HSE06 predicts that LaBiO<sub>4</sub> (lanthanum bismuth oxide) (C2/c) has a volume of 15 Å³/atom.

r²SCAN predicts that BaW<sub>6</sub>O<sub>12</sub> (barium tungsten oxide) (R-3) (temperature: 300, grain: 50) has a lattice thermal conductivity in its best direction at 300 K by the Boltzmann equation in r2SCAN of 5.49 W/(m K), a mean lattice thermal conductivity with one isotope of each element at 300 K by the Boltzmann equation in r2SCAN of 4.36 W/(m K), a share of the heat-carrying phonons' scattering that is by four-phonon collisions at 300 K by the Boltzmann equation in r2SCAN of 6.2 %, a free path beyond which half of the heat is carried at 300 K by the Boltzmann equation in r2SCAN of 53.1 nm, a lattice thermal conductivity along a at 300 K by the Boltzmann equation in r2SCAN of 3.76 W/(m K) and a lattice thermal conductivity along b at 300 K by the Boltzmann equation in r2SCAN of 3.76 W/(m K).

r²SCAN predicts that the (121) surface plane of dichromium carbide (Cr<sub>2</sub>C) (Pbcn) has a surface energy of 2.5 J/m2.

r²SCAN gives Mg7 O24 Si8 (C2/m) (remark: without LO-TO splitting) a highest zone-center phonon frequency of 1146 cm-1.

r²SCAN predicts that LiB4 (Immm) has a width of the hyperbolic range of photon energy of 1.36 eV, a chroma C* of 1, a lightness L* of 79, a redness a* of 1, a yellowness b* of 0.0 and a least plasma energy over polarisations of 5.01 eV.

G0W0 with spin-orbit coupling gives Cd2SbI (I-42d) a calculated band gap of 1.4 eV.

r²SCAN predicts that the Lu-Co-Ni compound Lu<sub>2</sub>Co<sub>3</sub>Ni (P4<sub>3</sub>32) has a density of 11.09 g/cm³, a cohesive energy of 4.83 eV/atom and a states at Fermi level of 0.611 per eV per atom.

r2SCAN+rVV10 predicts that Cs4Te3SeS2 (P1) has a volume of 39 Å³/atom.

r2SCAN+rVV10 gives potassium iodide (KI) (Pm-3m) a formation energy of -1.7 eV/atom. As measured, KI (Fm-3m) has a formation enthalpy of -327.9 kJ/mol, or -1.699 eV/atom (298 K).

r²SCAN gives B1 C17 Ca3 (Amm2) a volume of 11 Å³/atom.

r²SCAN gives N21 Nb15 Si4 (P-6m2) an energy above competing phases of 39 meV/atom.

r²SCAN predicts that full-Heusler Fe<sub>2</sub>TiSi (temperature: 600, doping: 21) has a complexity factor with 10²¹ electrons per cm³ at 600 K of 5.3, a ratio of the best axis's peak power factor with electrons at 600 K to the worst axis's at that doping of 1.0, a complexity factor with 10²¹ holes per cm³ at 600 K of 2.8 and a ratio of the best axis's peak power factor with holes at 600 K to the worst axis's at that doping of 1.0.